Simulation summary

Q: What does r²SCAN give for C (Fd-3m)?
A: The calculated band gap is 4.33 eV.
In the lab, it shows a band gap of 5.5 eV (diamond, 298 K).